Simulation summary

With r2SCAN+rVV10, we obtain for the band of the scissor of CH2 bonded to two C (mixed with the antisymmetric deformation of CH3 bonded to C; one mode per cell) at the reacting site after the step O-H* + O-Si(nPr)Cl2* → (O)2Si(nPr)Cl* + HCl (earlier: Si(nPr)Cl3 binds at O-H and loses Cl as HCl) on amorphous SiO2 surface model (OH coverage = 4.1 nm⁻²) (cell area 1.5 nm²) (remark: such values missed their lab check in r2SCAN+rVV10; one small patch, and a learned potential made the glass; the product may have lower forms) an ω_harm of 1479 cm^-1. With r2SCAN+rVV10, we obtain for the band of the symmetric N-H stretch of NH2 bonded to Hf (one mode per cell) at the reacting site before the step N-Hf(NH2)(NEtMe)2* + NH3 → N-Hf(NH2)2(NEtMe)* + HNEtMe (earlier: Hf(NEtMe)4 binds at N-H and loses NEtMe as HNEtMe, then NH3 replaces the grafted group's NEtMe with NH2, releasing HNEtMe) on β-Si3N4(0001) with 6.0 NH2/nm² and 6.0 NH/nm² (cell area 1.5 nm²) (remark: such values missed their lab check in r2SCAN+rVV10) an ω_harm of 3476 cm^-1, an anharmonic wavenumber ν̃_anh (Morse approximation) of 3316 cm^-1 and a harmonic frequency ω of the deuterated analog (D for H) of 2514 cm^-1. With r2SCAN+rVV10, we obtain for a gain peak (mostly the C-H stretch of CH3 bonded to N; the higher in wavenumber of 2 such) in the infrared difference spectrum (after less before, reacting groups only, field normal to the surface, 20 cm-1 line width) of the step Hf(NMe2)4 → Hf(NMe2)3* + NMe2* on clean Ru(0001) (cell area 1.0 nm²) (remark: such values missed their lab check in r2SCAN+rVV10; the product may have lower forms) an ω_harm of 3104 cm^-1. With PBEsol, we obtain for the band of the Si-O stretch of O bonded to Ga and Si (mixed with the Ga-O stretch of O bonded to Ga and Si; one mode per cell) at the reacting site before the step O-SiH2(NHtBu)* + H2O → O-SiH2(OH)* + tBuNH2 (earlier: SiH2(NHtBu)2 binds at O-H and loses NHtBu as tBuNH2) on amorphous InGaZnO4 with 6.9 OH per nm² (1.2 nm² cell) (remark: such values missed their lab check in r2SCAN+rVV10; one small patch, and a learned potential made the glass) an ω_harm of 957 cm^-1. Calculations on the band of the twist of CH2 bonded to C and Ru (mixed with the rock of CH3 bonded to C; rock of CH2 bonded to C and Ru; one mode per cell) at the reacting site after the step Ru(dmbd)(CO)3 → Ru(dmbd)(CO)2* + CO (dmbd = 2,3-dimethylbutadiene) on hydroxylated α-Al2O3(0001) (15.3 bridging OH/nm²) (cell area 1.4 nm²) with PBEsol (remark: such values missed their lab check in r2SCAN+rVV10; the product may have lower forms) yield an ω_harm of 994 cm^-1. With PBEsol, we obtain for the band of the symmetric As-H stretch of AsH2 bonded to Ge (one mode per cell) at the reacting site after the step AsH3(g) → AsH2* + H* (at the two atoms of one dimer (bare Ge and bare Ge)) on clean Ge(001)-2×1 (2.6 nm² cell) (remark: the product may have lower forms) an ω_harm of 2054 cm^-1. With rev-vdW-DF2, we obtain for the band of the C-H stretch of CH2 bonded to Al and C (the higher in wavenumber of 2 such; one mode per cell) at the reacting site after the step O-H* + AlEt3 → O-AlEt2* + C2H6 on hydroxylated monoclinic HfO2(-111), with 2.3 terminal OH and 2.3 bridging OH per nm² (1.3 nm² cell) (remark: such values missed their lab check in r2SCAN+rVV10; the product may have lower forms) an ω_harm of 2912 cm^-1. With PBEsol, we obtain for the band of the Hf-O stretch of O bonded to Hf and Si (mixed with the motion of the slab's own bonds; one mode per cell) at the reacting site after the step O-H* + Hf(NMe2)4 → O-Hf(NMe2)3* + HNMe2 on Si0.5Ge0.5(100), with OH on each dimer's Si and H on its Ge, on alternate sides of the row (1.2 nm² cell) (remark: one random arrangement of the alloy; the product may have lower forms) an ω_harm of 438 cm^-1. Calculations on the band of the antisymmetric deformation of CH3 bonded to C (one mode per cell) at the reacting site before the step Et* → CH2=CH2* + H* (earlier: Et is adsorbed alone) on bare Mo(110) (1.1 nm² cell) with rev-vdW-DF2 (remark: such values missed their lab check in r2SCAN+rVV10) yield an ω_harm of 1300 cm^-1.